Computed values

## NbSiC2 (space group R3m)
DFT (PBEsol) results
volume per atom: 12.1 Å³ per atom